Calculated properties

Ga$_{2}$AuAgTe$_{4}$ (I$\bar{4}$), 300 K
functional: r2SCAN+rVV10
frequency below which heat is carried in 100 nm grains (50%): 38 cm-1
frequency below which heat is carried in 100 nm grains (90%): 83 cm-1

barium disulfide (I4/mcm), 300 K
functional: r2SCAN+rVV10
median free path (heat carriers): 26 nm
median speed (heat carriers): 2.3 km/s
median lifetime (heat carriers): 9.2 ps

AlCuTeSe (I2$_{1}$2$_{1}$2$_{1}$)
functional: r²SCAN
static dielectric constant: 9.7

LaNiC2 (Amm2)
functional: r²SCAN
phonon-limited resistivity at 300 K: 79.0 μΩ cm

gamma-tristrontium tungstate, electrons
functional: HSE
highest power factor over relaxation time (300 K): 7.7 ×10¹⁰ W/(m K² s)
highest power factor over relaxation time (600 K): 12 ×10¹⁰ W/(m K² s)
highest power factor over relaxation time (900 K): 11 ×10¹⁰ W/(m K² s)

RbGeBr3 (Pna21)
functional: r2SCAN+rVV10
rms displacement at 298 K (Rb, a): 0.206 Å
rms displacement at 298 K (Rb, b): 0.228 Å
rms displacement at 298 K (Rb, c): 0.200 Å
rms displacement at 298 K (Ge, a): 0.155 Å
rms displacement at 298 K (Ge, b): 0.160 Å
rms displacement at 298 K (Ge, c): 0.159 Å

La$_{2}$P$_{3}$N$_{7}$ (C2/c)
functional: r²SCAN
rms displacement along one axis at 298 K (La): 0.063 Å
rms displacement along one axis at 298 K (P): 0.053 Å
rms displacement along one axis at 298 K (N): 0.068 Å

SnCdCu$_{2}$Te$_{2}$S$_{2}$ (Fmm2)
functional: HSE06+SOC
undoped carriers of each sign (300 K): 1.4e+14 per cm³
undoped carriers of each sign (600 K): 9.2e+16 per cm³
undoped carriers of each sign (900 K): 1.3e+18 per cm³

CaNa$_{2}$P$_{4}$O$_{12}$ (P4/nbm), electrons
functional: HSE06+SOC
Seebeck coefficient at 900 K (doping 1e+18 per cm³): -551 μV/K
Seebeck coefficient at 900 K (doping 1e+19 per cm³): -354 μV/K
Seebeck coefficient at 900 K (doping 1e+20 per cm³): -171 μV/K

W$_{7}$Ta (P4/mmm)
functional: r²SCAN
superconducting temperature at other mu star (0.10): 0.00 K
superconducting temperature at other mu star (0.16): 0.00 K

ZrSeS (P3m1), 300 K
functional: r2SCAN+rVV10
median speed (heat carriers along the best direction): 2.5 km/s
median lifetime (heat carriers along the best direction): 16 ps

rhombohedral tetraboron carbide (R$\bar{3}$m), B 1s core level
functional: HSE
binding energy from the valence band top: 186.29 eV